Computed values

We ran r2SCAN on CaZnTi2O6 (space group C2/c) and found that its formation enthalpy is -3.00 eV atom⁻¹. We ran r2SCAN on monoclinic Sc8MgAg2 (space group C2/m) and found that its formation enthalpy is -0.05 eV atom⁻¹. When tetragonal NaPuWO4(SO4) (space group I-4) is calculated with r2SCAN, the formation enthalpy is -2.38 eV atom⁻¹. When monoclinic C4H8AgNO3S2 (space group P21/c) is calculated with r2SCAN+rVV10, the formation enthalpy is -0.20 eV atom⁻¹. When cubic Sc3Al5O12 (space group Ia-3d) is calculated with r2SCAN, the formation enthalpy is -3.49 eV atom⁻¹. When rhombohedral SmBr2F (space group R3m) is calculated with r2SCAN+rVV10, the formation enthalpy is -2.98 eV atom⁻¹. We ran r2SCAN on rhombohedral Sr2PdPtO6 (space group R-3) and found that its formation enthalpy is -1.62 eV atom⁻¹. We ran r2SCAN on tetragonal HfCd2In (space group P4/mmm) and found that its formation enthalpy is -0.14 eV atom⁻¹. We ran r2SCAN+U on trigonal Ba3Bi2MnO9 (space group P-3m1) and found that its formation enthalpy is -2.19 eV atom⁻¹. When monoclinic NiMn5Cl12 (space group C2/m) is calculated with r2SCAN+U+rVV10, the formation enthalpy is -1.53 eV atom⁻¹. When monoclinic CaCuCl4 (space group P21/c) is calculated with r2SCAN+U+rVV10, the formation enthalpy is -1.69 eV atom⁻¹. We ran r2SCAN+rVV10 on Cs2TcICl5 (space group I4mm) and found that its formation enthalpy is -1.64 eV atom⁻¹.